The (110) surface of SrCo2Ga3 (space group Cmcm) was studied in r²SCAN, where its γ<sub>surf</sub> equals 1.09 J m-2.
the Bi<sub>2</sub>CdBa(105) surface (space group I4/mmm) was studied in r²SCAN, where its γ<sub>surf</sub> equals 0.42 J m-2.